Relaxed structures from a DFT study of NbAl3 (I4/mmm); D022 structure, in uniaxial strain normal to (100)

They can include metastable forms, forms that only their symmetry keeps from distorting, and reference structures, such as a clean host or a free molecule. Many lattices were held, and may come from another functional.

The crystal (NbAl3), relaxed in r2SCAN with its uniaxial tensile strain held at 1.2% and no other strain:
{"group": "Immm", "cell": {"a": 3.832, "b": 3.878, "c": 8.572}, "sites": [["Al", "2c", 0, 0, 0.5], ["Al", "4j", 0, 0.5, 0.2502], ["Nb", "2a", 0, 0, 0]]}

The crystal (NbAl3), relaxed in r2SCAN with its uniaxial tensile strain held at 3% and no other strain:
{"group": "Immm", "cell": {"a": 3.832, "b": 3.947, "c": 8.572}, "sites": [["Al", "2c", 0, 0, 0.5], ["Al", "4j", 0, 0.5, 0.2505], ["Nb", "2a", 0, 0, 0]]}

The crystal (NbAl3), relaxed in r2SCAN with its uniaxial tensile strain held at 6% and no other strain:
{"group": "Immm", "cell": {"a": 3.832, "b": 4.062, "c": 8.572}, "sites": [["Al", "2c", 0, 0, 0.5], ["Al", "4j", 0, 0.5, 0.2511], ["Nb", "2a", 0, 0, 0]]}

The crystal (NbAl3), relaxed in r2SCAN with its uniaxial tensile strain held at 9% and no other strain:
{"group": "Immm", "cell": {"a": 3.832, "b": 4.177, "c": 8.572}, "sites": [["Al", "2c", 0, 0, 0.5], ["Al", "4j", 0, 0.5, 0.2518], ["Nb", "2a", 0, 0, 0]]}

The crystal (NbAl3), relaxed in r2SCAN with its uniaxial tensile strain held at 12% and no other strain:
{"group": "Immm", "cell": {"a": 3.832, "b": 4.292, "c": 8.572}, "sites": [["Al", "2c", 0, 0, 0.5], ["Al", "4j", 0, 0.5, 0.2526], ["Nb", "2a", 0, 0, 0]]}

The crystal (NbAl3), relaxed in r2SCAN with its uniaxial tensile strain held at 15% and no other strain:
{"group": "Immm", "cell": {"a": 3.832, "b": 4.407, "c": 8.572}, "sites": [["Al", "2c", 0, 0, 0.5], ["Al", "4j", 0, 0.5, 0.2534], ["Nb", "2a", 0, 0, 0]]}

The crystal (NbAl3), relaxed in r2SCAN with its uniaxial tensile strain held at 18% and no other strain:
{"group": "Immm", "cell": {"a": 3.832, "b": 4.522, "c": 8.572}, "sites": [["Al", "2c", 0, 0, 0.5], ["Al", "4j", 0, 0.5, 0.2542], ["Nb", "2a", 0, 0, 0]]}

The crystal (NbAl3), relaxed in r2SCAN with its uniaxial tensile strain held at 21% and no other strain:
{"group": "Immm", "cell": {"a": 3.832, "b": 4.637, "c": 8.572}, "sites": [["Al", "2c", 0, 0, 0.5], ["Al", "4j", 0, 0.5, 0.2549], ["Nb", "2a", 0, 0, 0]]}

The crystal (NbAl3), relaxed in r2SCAN with its uniaxial tensile strain held at 27% and no other strain:
{"group": "Immm", "cell": {"a": 3.832, "b": 4.867, "c": 8.572}, "sites": [["Al", "2c", 0, 0, 0.5], ["Al", "4j", 0, 0.5, 0.2556], ["Nb", "2a", 0, 0, 0]]}

The crystal (NbAl3), relaxed in r2SCAN with its uniaxial tensile strain held at 30% and no other strain:
{"group": "Immm", "cell": {"a": 3.832, "b": 4.982, "c": 8.572}, "sites": [["Al", "2c", 0, 0, 0.5], ["Al", "4j", 0, 0.5, 0.2558], ["Nb", "2a", 0, 0, 0]]}

The crystal (NbAl3), relaxed in r2SCAN with its uniaxial tensile strain held at 24% and no other strain:
{"group": "Immm", "cell": {"a": 3.832, "b": 4.752, "c": 8.572}, "sites": [["Al", "2c", 0, 0, 0.5], ["Al", "4j", 0, 0.5, 0.2553], ["Nb", "2a", 0, 0, 0]]}

The crystal (NbAl3), relaxed in PBEsol with its uniaxial tensile strain held at 1.2% and no other strain:
{"group": "Immm", "cell": {"a": 3.825, "b": 3.871, "c": 8.571}, "sites": [["Al", "2a", 0, 0, 0], ["Al", "4j", 0, 0.5, 0.2498], ["Nb", "2c", 0, 0, 0.5]]}

The crystal (NbAl3), relaxed in PBEsol with its uniaxial tensile strain held at 3% and no other strain:
{"group": "Immm", "cell": {"a": 3.825, "b": 3.94, "c": 8.571}, "sites": [["Al", "2a", 0, 0, 0], ["Al", "4j", 0, 0.5, 0.2495], ["Nb", "2c", 0, 0, 0.5]]}

The crystal (NbAl3), relaxed in PBEsol with its uniaxial tensile strain held at 6% and no other strain:
{"group": "Immm", "cell": {"a": 3.825, "b": 4.055, "c": 8.571}, "sites": [["Al", "2a", 0, 0, 0], ["Al", "4j", 0, 0.5, 0.2488], ["Nb", "2c", 0, 0, 0.5]]}

The crystal (NbAl3), relaxed in PBEsol with its uniaxial tensile strain held at 9% and no other strain:
{"group": "Immm", "cell": {"a": 3.825, "b": 4.169, "c": 8.571}, "sites": [["Al", "2a", 0, 0, 0], ["Al", "4j", 0, 0.5, 0.2481], ["Nb", "2c", 0, 0, 0.5]]}

The crystal (NbAl3), relaxed in PBEsol with its uniaxial tensile strain held at 12% and no other strain:
{"group": "Immm", "cell": {"a": 3.825, "b": 4.284, "c": 8.571}, "sites": [["Al", "2a", 0, 0, 0], ["Al", "4j", 0, 0.5, 0.2473], ["Nb", "2c", 0, 0, 0.5]]}

The crystal (NbAl3), relaxed in PBEsol with its uniaxial tensile strain held at 15% and no other strain:
{"group": "Immm", "cell": {"a": 3.825, "b": 4.399, "c": 8.571}, "sites": [["Al", "2a", 0, 0, 0], ["Al", "4j", 0, 0.5, 0.2465], ["Nb", "2c", 0, 0, 0.5]]}

The crystal (NbAl3), relaxed in PBEsol with its uniaxial tensile strain held at 18% and no other strain:
{"group": "Immm", "cell": {"a": 3.825, "b": 4.514, "c": 8.571}, "sites": [["Al", "2a", 0, 0, 0], ["Al", "4j", 0, 0.5, 0.2458], ["Nb", "2c", 0, 0, 0.5]]}

The crystal (NbAl3), relaxed in PBEsol with its uniaxial tensile strain held at 21% and no other strain:
{"group": "Immm", "cell": {"a": 3.825, "b": 4.628, "c": 8.571}, "sites": [["Al", "2a", 0, 0, 0], ["Al", "4j", 0, 0.5, 0.2456], ["Nb", "2c", 0, 0, 0.5]]}

The crystal (NbAl3), relaxed in PBEsol with its uniaxial tensile strain held at 27% and no other strain:
{"group": "Immm", "cell": {"a": 3.825, "b": 4.858, "c": 8.571}, "sites": [["Al", "2a", 0, 0, 0], ["Al", "4j", 0, 0.5, 0.2455], ["Nb", "2c", 0, 0, 0.5]]}

The crystal (NbAl3), relaxed in PBEsol with its uniaxial tensile strain held at 30% and no other strain:
{"group": "Immm", "cell": {"a": 3.825, "b": 4.973, "c": 8.571}, "sites": [["Al", "2a", 0, 0, 0], ["Al", "4j", 0, 0.5, 0.2452], ["Nb", "2c", 0, 0, 0.5]]}

The crystal (NbAl3), relaxed in PBEsol with its uniaxial tensile strain held at 24% and no other strain:
{"group": "Immm", "cell": {"a": 3.825, "b": 4.743, "c": 8.571}, "sites": [["Al", "2a", 0, 0, 0], ["Al", "4j", 0, 0.5, 0.2457], ["Nb", "2c", 0, 0, 0.5]]}

The crystal (NbAl3), relaxed in RPBE with its uniaxial tensile strain held at 1.2% and no other strain:
{"group": "Immm", "cell": {"a": 3.874, "b": 3.921, "c": 8.68}, "sites": [["Al", "2c", 0, 0, 0.5], ["Al", "4j", 0, 0.5, 0.2501], ["Nb", "2a", 0, 0, 0]]}

The crystal (NbAl3), relaxed in RPBE with its uniaxial tensile strain held at 3% and no other strain:
{"group": "Immm", "cell": {"a": 3.874, "b": 3.991, "c": 8.68}, "sites": [["Al", "2c", 0, 0, 0.5], ["Al", "4j", 0, 0.5, 0.2505], ["Nb", "2a", 0, 0, 0]]}

The crystal (NbAl3), relaxed in RPBE with its uniaxial tensile strain held at 6% and no other strain:
{"group": "Immm", "cell": {"a": 3.874, "b": 4.107, "c": 8.68}, "sites": [["Al", "2c", 0, 0, 0.5], ["Al", "4j", 0, 0.5, 0.2511], ["Nb", "2a", 0, 0, 0]]}

The crystal (NbAl3), relaxed in RPBE with its uniaxial tensile strain held at 9% and no other strain:
{"group": "Immm", "cell": {"a": 3.874, "b": 4.223, "c": 8.68}, "sites": [["Al", "2c", 0, 0, 0.5], ["Al", "4j", 0, 0.5, 0.2519], ["Nb", "2a", 0, 0, 0]]}

The crystal (NbAl3), relaxed in RPBE with its uniaxial tensile strain held at 12% and no other strain:
{"group": "Immm", "cell": {"a": 3.874, "b": 4.339, "c": 8.68}, "sites": [["Al", "2c", 0, 0, 0.5], ["Al", "4j", 0, 0.5, 0.2526], ["Nb", "2a", 0, 0, 0]]}

The crystal (NbAl3), relaxed in RPBE with its uniaxial tensile strain held at 15% and no other strain:
{"group": "Immm", "cell": {"a": 3.874, "b": 4.456, "c": 8.68}, "sites": [["Al", "2c", 0, 0, 0.5], ["Al", "4j", 0, 0.5, 0.2534], ["Nb", "2a", 0, 0, 0]]}

The crystal (NbAl3), relaxed in RPBE with its uniaxial tensile strain held at 18% and no other strain:
{"group": "Immm", "cell": {"a": 3.874, "b": 4.572, "c": 8.68}, "sites": [["Al", "2c", 0, 0, 0.5], ["Al", "4j", 0, 0.5, 0.2541], ["Nb", "2a", 0, 0, 0]]}

The crystal (NbAl3), relaxed in RPBE with its uniaxial tensile strain held at 21% and no other strain:
{"group": "Immm", "cell": {"a": 3.874, "b": 4.688, "c": 8.68}, "sites": [["Al", "2c", 0, 0, 0.5], ["Al", "4j", 0, 0.5, 0.2544], ["Nb", "2a", 0, 0, 0]]}

The crystal (NbAl3), relaxed in RPBE with its uniaxial tensile strain held at 27% and no other strain:
{"group": "Immm", "cell": {"a": 3.874, "b": 4.921, "c": 8.68}, "sites": [["Al", "2c", 0, 0, 0.5], ["Al", "4j", 0, 0.5, 0.2546], ["Nb", "2a", 0, 0, 0]]}

The crystal (NbAl3), relaxed in RPBE with its uniaxial tensile strain held at 30% and no other strain:
{"group": "Immm", "cell": {"a": 3.874, "b": 5.037, "c": 8.68}, "sites": [["Al", "2c", 0, 0, 0.5], ["Al", "4j", 0, 0.5, 0.2547], ["Nb", "2a", 0, 0, 0]]}

The crystal (NbAl3), relaxed in RPBE with its uniaxial tensile strain held at 24% and no other strain:
{"group": "Immm", "cell": {"a": 3.874, "b": 4.804, "c": 8.68}, "sites": [["Al", "2c", 0, 0, 0.5], ["Al", "4j", 0, 0.5, 0.2543], ["Nb", "2a", 0, 0, 0]]}
